{"compound": "Fe3Ni", "space_group": "No. 166", "method": "WC", "magnetic moment per atom [Bohr magnetons per atom]": 2.10}
{"compound": "SrSe2", "space_group": "C2/c", "system": "on the lattice of CaSe2", "method": "DFT-PBEsol", "polycrystalline shear modulus in the Voigt-Reuss-Hill approximation [GPa]": 18.18, "Young's modulus (Voigt–Reuss–Hill average) [GPa]": 50.08, "isotropic Poisson ratio (VRH)": 0.378, "isotropic aggregate V_P [km s⁻¹]": 4.112, "polycrystalline transverse sound velocity [km s⁻¹]": 1.823}
{"compound": "Ge6Si5C5", "space_group": "No. 8", "system": "pressure: 4 GPa", "method": "DFT-PBEsol", "atomic volume [A^3/atom]": 14.0}
{"compound": "Hg2STe", "space_group": "No. 160", "method": "DFT-PBEsol", "heat of formation [eV per atom]": -0.11}
{"compound": "ZnGa2S4", "space_group": "No. 164", "method": "PET-OMat-S+D3(BJ) (machine-learned potential)", "heat of formation [eV per atom]": -0.69}
{"compound": "MgCdZn2S4", "space_group": "No. 119", "method": "DFT-PBEsol", "density of electronic states g(E) within roughly 0.2 eV on either side of the Fermi level [states/eV per atom]": 0.074}
{"compound": "L12 CoNi3", "method": "MN15-L", "remark": "doubtful", "magnetic moment per atom [Bohr magnetons per atom]": 1.07, "measured": "Co0.25Ni0.75 (alloy, fcc, Fm-3m): saturation moment per atom 0.876 μB (298 K)"}
{"compound": "Sr4Ca2SnGeS8", "space_group": "C2/m", "method": "PET-OMat-S (machine-learned potential)", "bulk modulus [GPa]": 53}